{"compound": "GaHCl → GaH + Cl (gas phase)", "method": "CCSD(T)//ωB97X-D3(BJ)", "remark": "not checked against measurements", "BDE(0 K) [eV]": 2.84}
{"compound": "TiN (titanium nitride)", "space_group": "No. 225", "system": "free-standing wire, 0.57 nm across and running along [110],, 8-atom Ti₄N₄ repeat unit", "method": "RPBE on rescaled r²SCAN geometries", "remark": "not checked against measurements", "energy per atom relative to the bulk crystal at 0 K [eV atom⁻¹]": 0.934, "(E − E_bulk)/A at 0 K (A the nominal surface area) [J/m^2]": 2.20}